Calculated properties

Formula, Symmetry, Method, Average interband ε₂ between 800 and 2500 nm
RuPt2Au, No. 166, r2SCAN, 79
ZrRuP, Pnma, r2SCAN, 21
YAgAu, No. 129, r2SCAN, 15
Ca3Ni7C2, No. 166, r2SCAN, 36
La6CoIr2Pt, R3, r2SCAN, 33
Sc2Zr2SbAs, I4mm, r2SCAN, 32
DyB2C2, No. 127, r2SCAN, 7.8
LiHfPd6, No. 123, r2SCAN, 27
Y2Ir2Al, No. 71, r2SCAN, 32
LaYAl2, No. 38, r2SCAN, 30
YPd9Au2, No. 123, r2SCAN, 45
YSiB, No. 187, r2SCAN, 29
LuRu4B4, No. 142, r2SCAN, 29
Nb2Rh3Ir3, No. 47, r2SCAN, 32
PrOs2Si2, I4/mmm, r2SCAN, 21
Sr2PtAs2, No. 12, r2SCAN+rVV10, 11
La2FeN2, No. 139, r2SCAN, 10
ZrTiW, No. 74, r2SCAN, 47
Zr2Ni4AlSb, No. 164, r2SCAN, 22
Sc8Si3Te4Se, No. 166, r2SCAN, 8.1
MoSi, No. 63, r2SCAN, 22
Ca2AlSi2, No. 71, r2SCAN, 15
Zr2CrNiIr2Al2, No. 115, r2SCAN, 15
Sc8PTe4S3, No. 166, r2SCAN, 18
TiPdB, No. 63, r2SCAN, 23
Y2Fe2RhIr2B4, No. 69, r2SCAN, 28
Zr2Zn2In, No. 127, r2SCAN, 35
Zr2Pt2In, No. 127, r2SCAN, 36
Ca2Zn2Ge, No. 12, r2SCAN, 26
Ba2Pt6ZnGe, C2/m, r2SCAN, 25
LaRu2P2, No. 139, r2SCAN, 14
Mg2Ir2P, No. 127, r2SCAN, 22